tetragonal Cd₂CuSb₂Se₆Tl in I4̄2m by r2SCAN meta-GGA -> shear modulus 12 GPa, Young's modulus of elasticity 31 GPa
tetragonal CdMg₄Sb₁₀ in I4₁ by r2SCAN+rVV10 -> shear modulus 15 GPa, Young's modulus of elasticity 39 GPa
NiMn4O5 in R-3m by r2SCAN+U -> shear modulus 75 GPa, Young's modulus of elasticity 196 GPa
TaPdPt2 in Pmmn by r2SCAN meta-GGA -> shear modulus 97 GPa, Young's modulus of elasticity 259 GPa
triclinic Cl₅CsI₂ in P1̄ by r2SCAN+rVV10 -> shear modulus 5 GPa, Young's modulus of elasticity 14 GPa
WMoTc2 in Fm-3m by r2SCAN meta-GGA -> shear modulus 115 GPa, Young's modulus of elasticity 306 GPa
hexagonal Al₃B₈Mg in P6/mmm, spin polarization neglected by r2SCAN meta-GGA -> shear modulus 131 GPa, Young's modulus of elasticity 320 GPa
cubic H₆LiRhSc in F4̄3m by r2SCAN meta-GGA -> shear modulus 43 GPa, Young's modulus of elasticity 108 GPa
TlBaMg3V3O12 in C2/c by r2SCAN meta-GGA -> shear modulus 46 GPa, Young's modulus of elasticity 119 GPa
In3Ta2O6 in C2/m by r2SCAN+rVV10 -> shear modulus 30 GPa, Young's modulus of elasticity 82 GPa
cubic C₃CaN₆Na₄ in Im3̄m by r2SCAN meta-GGA -> shear modulus 36 GPa, Young's modulus of elasticity 93 GPa
L12 Fe3Ga in Pm-3m by r2SCAN meta-GGA -> shear modulus 62 GPa, Young's modulus of elasticity 166 GPa
monoclinic CdIn₁₆Mn₇O₃₂ in C2 by r2SCAN+U -> shear modulus 48 GPa, Young's modulus of elasticity 131 GPa
monoclinic Nb₂PdTe₆ in C2/m by r2SCAN meta-GGA -> shear modulus 16 GPa, Young's modulus of elasticity 41 GPa
rhombohedral LaMoN₃ in R3c by r2SCAN meta-GGA -> shear modulus 49 GPa, Young's modulus of elasticity 133 GPa
rhombohedral germanium arsenide (GeAs) in R3m by r2SCAN+rVV10 -> shear modulus 26 GPa, Young's modulus of elasticity 62 GPa
cubic GaHLi₃ in Pm3̄m by r2SCAN meta-GGA -> shear modulus 28 GPa, Young's modulus of elasticity 65 GPa
cubic zirconium oxysulfide by r2SCAN+rVV10 -> shear modulus 59 GPa, Young's modulus of elasticity 157 GPa
Pb3Sb4O9 in R3 by r2SCAN meta-GGA -> shear modulus 6 GPa, Young's modulus of elasticity 16 GPa
ZnPd3O7 in R-3 by r2SCAN meta-GGA -> shear modulus 45 GPa, Young's modulus of elasticity 119 GPa
monoclinic CaNd₅P₂S₄ in C2/m by r2SCAN meta-GGA -> shear modulus 52 GPa, Young's modulus of elasticity 128 GPa
orthorhombic AsMo₅Si₂ in Fmmm by r2SCAN meta-GGA -> shear modulus 102 GPa, Young's modulus of elasticity 268 GPa
orthorhombic CoHf₃ in Cmcm by r2SCAN meta-GGA -> shear modulus 40 GPa, Young's modulus of elasticity 108 GPa
trigonal germanium ditelluride (GeTe₂) in P3̄m1 by DFT (PBEsol) -> shear modulus 11 GPa, Young's modulus of elasticity 31 GPa
Mg2SnO4 in P4122 by r2SCAN meta-GGA -> shear modulus 75 GPa, Young's modulus of elasticity 192 GPa
hexagonal Ag₃Li in P6₃/mmc by r2SCAN meta-GGA -> shear modulus 19 GPa, Young's modulus of elasticity 52 GPa
tetragonal Li₃Mn₅Te₈ in P4̄m2 by r2SCAN meta-GGA -> shear modulus 5 GPa, Young's modulus of elasticity 13 GPa
Ta3C2N in P63/mmc by r2SCAN meta-GGA -> shear modulus 228 GPa, Young's modulus of elasticity 560 GPa
monoclinic AlLa₂O₆Sc in P2₁/c by r2SCAN meta-GGA -> shear modulus 97 GPa, Young's modulus of elasticity 246 GPa
tetragonal Sb₂Sr₄Te in I4̄2d by r2SCAN+rVV10 -> shear modulus 23 GPa, Young's modulus of elasticity 57 GPa
orthorhombic potassium aluminate (KAlO₂) in Pbca by r2SCAN+rVV10 -> shear modulus 43 GPa, Young's modulus of elasticity 107 GPa
orthorhombic AsSSi in Pnma by r2SCAN meta-GGA -> shear modulus 23 GPa, Young's modulus of elasticity 56 GPa